r2SCAN0 predicts that ordered In0.5Ga0.25Al0.25Sb0.25P0.75 (space group Pm) (remark: doubtful: it includes the strain energy of another functional's geometry) has an enthalpy of mixing ΔH_mix from the Pm end members Ga3AlSbP3 and In3AlSbP3 of -23.40 meV/atom.